## BaPdH3 [Pm-3m]
DFT-r2SCAN results
density: 6.54 g/cm³
cohesive energy: 3.17 eV/atom
states at Fermi level: 0.15 per eV per atom

## cubic ReTc3 [Pm-3m]
linear response in PBEsol results
electron-phonon coupling λ: 1.12

## tetragonal Li2CaSiO4 [I-42m]
DFT-r2SCAN results
bulk modulus: 103 GPa

## monoclinic In3Te4Cl [Cm]
r2SCAN+rVV10 results
density-of-states mass of the electrons: 0.25 mₑ
electron mass in the lightest direction: 0.17 mₑ
electron mass in the heaviest direction: 0.39 mₑ
electrons' distance to the next band at their edge: 0.99 eV
density-of-states mass of the holes: 1.68 mₑ
hole mass in the lightest direction: 0.30 mₑ

## tetragonal AgGaGeSe4 [I-4]
DFT-r2SCAN results
volume: 25.5 Å³/atom

## LaCuOSe [P4/nmm]
DFT-r2SCAN results
net moment: 0.00 μB/atom

## triclinic PbPd(CO3)2 [P-1]
DFT-r2SCAN results
density: 5.43 g/cm³
energy above competing phases: 41 meV/atom
cohesive energy: 5.15 eV/atom

## cubic Ca2AuIn [Fm-3m]
DFT-r2SCAN results
volume: 25.7 Å³/atom

## monoclinic CsKO [C2/m]
vdW-DF3-opt2 results
density: 3.61 g/cm³
energy above competing phases: 46 meV/atom

## schafarzikite-type ZnSb2O4
r2SCAN+rVV10 results
net moment: 0.00 μB/atom

## rhombohedral Mo2CuBe3 [R-3m]
a learned potential, which relaxed it where DFT didn't results
volume, as a learned potential alone relaxes it: 10.87 Å³ per atom
formation energy, as a learned potential alone relaxes it: -0.174 eV per atom
energy above rivals, as a learned potential alone relaxes it: 47 meV per atom

## orthorhombic Ti2Be2Ge [Cmmm]
DFT-r2SCAN results
volume: 12.7 Å³/atom